DFT-HSE06 predicts that Li₈NbO₆ in P-1 has a calculated minimum direct band gap of 2.03 eV and a calculated electronic band gap Eg with SOC included of 1.95 eV.

DFT-HSE06 predicts that In₄Sb₂O₉ in Pbam has a calculated minimum direct band gap of 3.45 eV.

r2SCANh predicts that Bi₃InTe₆ in R3m has a calculated minimum direct band gap of 1.30 eV, a mass per unit volume of 7.11 g/cm^3 and a decomposition energy ΔEd (compound minus competing phases) of 24 meV per atom.

DFT-HSE06 gives Ba3SrTa2O9 in P-3m1 a calculated minimum direct band gap of 5.12 eV, a calculated electronic band gap Eg with SOC included of 4.96 eV, a mass per unit volume of 7.15 g/cm^3 and a decomposition energy ΔEd (compound minus competing phases) of 14 meV per atom.

DFT-HSE06 predicts that Tl₂MgSiSe₄ in I-42m has a calculated minimum direct band gap of 1.14 eV.

DFT-HSE06 gives SnV₃O₈ in P2 a calculated minimum direct band gap of 1.26 eV, a mass per unit volume of 5.44 g/cm^3 and a decomposition energy ΔEd (compound minus competing phases) of 60 meV per atom.

HSE06+D3 predicts that AgIn₃Sb₂Te₂ in P-4m2 has a calculated minimum direct band gap of 0.61 eV, a calculated electronic band gap Eg with SOC included of 0.38 eV, a mass per unit volume of 6.00 g/cm^3 and a decomposition energy ΔEd (compound minus competing phases) of 20 meV per atom.

DFT-HSE06 predicts that InTa₃O₉ in C2/c has a calculated minimum direct band gap of 5.78 eV, a mass per unit volume of 5.32 g/cm^3 and a decomposition energy ΔEd (compound minus competing phases) of 171 meV per atom.